Simulation summary

Calculations on CuSb (space group P6_3/mmc) with DFT (PBEsol) yield a theoretical band gap of 0.00 eV.
With HSE06 hybrid DFT, we obtain for BaLaFeO4 (space group I4mm) a theoretical band gap of 3.52 eV.